DFT results

HSE06 hybrid DFT predicts that Na18PtV5Cl36 in P-1 (remark: the magnetic order is undecided) has a magnetization M of 0.2 μB per atom. HSE06 hybrid DFT predicts that Li3Mg2NbO6 in Fddd has a calculated smallest direct gap of 5.42 eV, a calculated energy gap including spin-orbit interaction of 5.41 eV, a ρ$_{calc}$ of 3.82 g/cm3 and a decomposition energy (negative if stable) of 20 meV atom⁻¹. r2SCAN meta-GGA predicts that Hf$_3$SnO$_8$ in Cmmm (remark: without LO-TO splitting) has a maximum zone-center phonon frequency (no LO-TO splitting) of 792 cm⁻¹. the study of a defect (r²SCAN+rVV10, against HSE06's band edges) gives the point defect $\mathrm{P_{S}}$ in AgCuGaAlS$_4$ in P222$_1$ a defect formation energy E$_f$ (E$_F$ at midgap, most favorable chemical potentials) of 0.77 eV. RPBE gives Fe3GaTe2 in P63/mmc (compare: mixture) a V$_0$ (RPBE) of 25.69 Å3/atom, a ΔE$_f$ (RPBE) of -0.143 eV per atom and a highest RPBE on-site magnetic moment of 2.47 Bohr magnetons. r2SCAN meta-GGA predicts that Li$_3$AlO$_2$ in P$\bar{3}$m1 has a bulk elastic modulus of 64 GPa. r²SCAN+rVV10 gives Bi3SbS6 in P21/m a bulk elastic modulus of 35 GPa. r2SCAN meta-GGA predicts that a Zr$_6$O$_2$N(11$\bar{2}$1) slab in P$\bar{3}$1m has a surface energy per unit area of 1.7 J/m2. r2SCAN meta-GGA predicts that a La$_9$Pt$_{26}$B$_{10}$(105) slab in I4/mmm has a workfunction of 3.9 eV. r2SCAN meta-GGA gives RbK3Lu3HfO7N in Pmn21, #31 a magnetization M of 0.0 μB per atom. r2SCAN meta-GGA gives a Ca$_7$Mn$_{16}$BeAs$_{16}$(100) slab in Pm a surface energy per unit area of 1.1 J/m2. r2SCAN meta-GGA gives an Y$_2$Pd$_6$B(001) slab in P4/mmm a surface energy per unit area of 1.5 J/m2. SCAN gives Bi$_4$Mn$_6$O$_{19}$ in I23 a calculated energy gap of 0.0 eV. As measured, Sr(NO3)2 (Pa-3) has a formation enthalpy of -233.8 kcal/mol, or -1.1265 eV/atom (298 K). DFT (PBEsol) predicts that strontium dinitrate in Pa$\bar{3}$ has an E$_f$ of -1.2 eV per atom. r2SCAN meta-GGA gives Na3Ga3W2O12 in Ia-3d a ρ$_{calc}$ of 5.82 g/cm3, a decomposition energy (negative if stable) of 34 meV atom⁻¹ and an E$_{coh}$ of 5.30 eV per atom. the study of doping limits (r²SCAN, against HSE06's band edges) predicts that CaPbSn$_2$O$_6$ in Pmc2$_1$ has a p-type doping limit above the VBM of 0.66 eV and a depth of the n-type pinning level below the bottom of the conduction band of 0.30 eV. r2SCAN meta-GGA gives CaPbScTaO$_6$ in R3 a bulk elastic modulus of 145 GPa. r²SCAN+U+rVV10 gives PdV$_2$O$_6$ in C2/c a bulk elastic modulus of 60 GPa. HSE06 hybrid DFT predicts that YBi$_2$CuO$_4$Cl$_2$ in I$\bar{4}$m2 has an atomic volume of 17 Å3/atom. r2SCAN meta-GGA predicts that a CoRh$_4$Ge$_2$(001) slab in P4/mmm (slab: large) has a N adsorption energy (r2SCAN) of -0.51 eV, an O adsorption energy (r2SCAN) of 0.95 eV and a nitrogen adsorption energy minus oxygen adsorption energy with the r2SCAN meta-GGA functional of -1.46 eV. r2SCAN meta-GGA gives Mn$_8$Co$_6$Si$_4$Bi$_5$ in Cmmm a bulk elastic modulus of 74 GPa. r2SCAN meta-GGA predicts that the neutral point defect $\mathrm{Va_{N}}$ in Hf$_2$GaN in P6$_3$/mmc (N-rich limit) has a formation energy E$_f$ of 4.6 eV. r2SCAN meta-GGA predicts that Ag$_5$V$_2$O$_8$ in P1 has an atomic volume of 15 Å3/atom. Experiment gives HgTe (zincblende, F-43m) a band gap of 0.0 eV (298 K, zero-gap, direct). HSE06+D3 gives cinnabar mercury(II) telluride a calculated energy gap of 0.8 eV. Experiment gives Mn3(BO3)2 (Pnnm) a density of 4.09 g/cm³ (jimboite, calculated from X-ray cell). HSE06 hybrid DFT gives jimboite (manganese orthoborate) a calculated smallest direct gap of 4.27 eV, a ρ$_{calc}$ of 4.09 g/cm3 and a decomposition energy (negative if stable) of -6 meV atom⁻¹. the study of a defect (r²SCAN+rVV10, against HSE06's band edges) predicts that interstitial H in Cd3ZnTe4 in Pmn21 has a defect formation energy E$_f$ (E$_F$ at midgap, most favorable chemical potentials) of 2.05 eV. DFT (PBEsol) gives Co16Al14SiB in Cm a bulk elastic modulus of 201 GPa. r²SCAN+U predicts that nickel(IV) oxide in I4$_1$/amd has a rigidity modulus of 40 GPa and an E of 110 GPa. r2SCAN meta-GGA gives MgNi$_2$ in P6$_3$/mmc (elements: metals) a formation energy E$_f$ of the most favorable swap defect between two different elements of 1.37 eV. r²SCAN+rVV10 predicts that Cs2Ba2SrO4 in P-3m1 has a calculated energy gap of 1.9 eV. HSE06 hybrid DFT predicts that NaNbN2 in R-3m has a calculated energy gap of 2.0 eV. r²SCAN+D4 gives LiBiO2(OH)2 in P21/c a ρ$_{calc}$ of 6.27 g/cm3 and a decomposition energy (negative if stable) of -1 meV atom⁻¹.